Simulation summary

orthorhombic LiNa<sub>3</sub>Br<sub>4</sub> (space group #65)
functional: r2SCAN+rVV10
V/N: 24 Å^3/atom

monoclinic Mg<sub>7</sub>Ba<sub>3</sub>Ge<sub>4</sub> (space group #12)
functional: r2SCAN
V/N: 26 Å^3/atom

monoclinic In<sub>2</sub>Pt<sub>4</sub>Pd<sub>3</sub> (space group #12)
functional: r2SCAN
V/N: 16 Å^3/atom

tetragonal Ga<sub>4</sub>Zn<sub>3</sub>Ca<sub>2</sub>Ge (space group #115)
functional: r2SCAN
V/N: 19 Å^3/atom

orthorhombic Ga<sub>2</sub>Ba<sub>5</sub>Si<sub>2</sub> (space group #46)
functional: r2SCAN
V/N: 37 Å^3/atom

orthorhombic IrCr<sub>2</sub>FeO<sub>8</sub> (space group #65)
functional: r2SCAN+U
V/N: 10 Å^3/atom

rhombohedral CoCdLi<sub>2</sub>F<sub>6</sub> (space group #146)
functional: r2SCAN+U
V/N: 11 Å^3/atom

rhombohedral La<sub>8</sub>P<sub>3</sub>OS<sub>4</sub> (space group #166)
functional: r2SCAN+rVV10
V/N: 25 Å^3/atom